Computed values

formula, theory, remark, "200 °C forward rate constant, log10(k/s⁻¹)", "300 °C forward rate constant, log10(k/s⁻¹)", "400 °C forward rate constant, log10(k/s⁻¹)", "log10 of the reverse rate constant in s⁻¹ at 300 °C, per site at unit coverages", log10 of the reaction probability per gas-surface collision at 300 °C
splitting of chemisorbed SiH3CH3 into adsorbed SiH2CH3 and a hydrogen adatom on Si-terminated NbSi2(10-12), harmonic transition-state theory on r²SCAN+rVV10//rev-vdW-DF2, the same calculation in rev-vdW-DF2 missed its lab check on barriers, 13.0, 13.1, 13.1, 6.3, 0.0
the reaction CpH* → (Cp)* + H* on Ni(111), harmonic transition-state theory on rev-vdW-DF2, this method missed its lab check on barriers, 11.5, 11.8, 12.1, 5.1, 0.0